Simulation summary

SG4 gives monoclinic Zr3NbPd4Ga4 [Cm] (remark: doubtful: it includes the strain energy of another functional's geometry) a mixing energy relative to NbPdGa and ZrPdGa in the I4mm structure of 10.93 meV atom⁻¹.